formula, space group, case, method, remark, result
In5P4As, R-3m, -, hybrid DFT (HSE06), doubtful, "near-Fermi-level density of states (DOS, window half-width ≈ 0.2 eV) 0.384 states/eV per atom"
Ta5MoCo4, P4/mmm, -, MACE-MPA-0 (machine-learned potential), -, ΔEf -0.13 eV per atom
tetragonal intermetallic ZrTi2Pd5, "P4/mmm, no. 123", -, DFT (PBEsol), -, "near-Fermi-level density of states (DOS, window half-width ≈ 0.4 eV) 0.708 states/eV per atom; energy relative to the ordered Imm2 structure -7.561 meV/atom"
rhombohedral Ti2GaC (titanium gallium carbide), "R3m, no. 160", -, PET-OMAD-S (machine-learned potential), -, bulk modulus 134 GPa
tetragonal Cd4HgSe5 (cadmium mercury selenide), "I-4, no. 82", -, Stillinger-Weber (force field), without LO-TO splitting, highest-frequency Γ mode without LO–TO splitting 254 cm^-1
orthorhombic intermetallic CoNiAl3, "Imm2, no. 44", -, DFT-LDA, -, calculated band gap 0.00 eV
trigonal CdHgSSe, "P3m1, no. 156", -, PET-OMat-S (machine-learned potential), -, atomic volume 28.5 A^3/atom
NbNiGe, Pnma, +2% biaxial strain in the (001) plane, PET-MAD-S 1.6 (machine-learned potential), -, atomic volume 14.5 A^3/atom
rhombohedral AlGa3Sb2As2, "R3m, no. 160", -, ωB97X, -, calculated band gap 4.93 eV
tetragonal intermetallic Co3Al2, "P4/mmm, no. 123", -, PBEsol+DMFT, -, largest paramagnetic-state d-shell local moment at long times 1.516 μB; largest unscreened (instantaneous) d-shell local moment 1.840 μB; ratio of the quasiparticle effective mass to the band mass 2.793
tetragonal intermetallic Mo4CrMn3, "P4/mmm, no. 123", +3% biaxial strain in the (001) plane, DFT (r2SCAN), doubtful, "near-Fermi-level density of states (DOS, window half-width ≈ 0.2 eV) 0.907 states/eV per atom; spin polarisation of the electronic states near the Fermi level 41.73 %; largest on-site spin moment 2.923 μB; energy relative to the unstrained structure 16.59 meV/atom; ⟨σ∥⟩ (tension positive) 6.470 GPa"
rhombohedral BiCuO2 (bismuth copper oxide), "R-3m, no. 166", -, GAM, -, Debye characteristic temperature from elastic data 234.4 K